At the RPBE on r²SCAN geometries level, Cd migration by the interstitial mechanism in WSi2 (I4/mmm) (remark: not checked against measurements; may not be converged with the cell's size; a lower, disordered structure isn't counted) shows a transition-state solution energy of Cd, highest saddle, vs. elemental bulk Cd of 9.14 eV.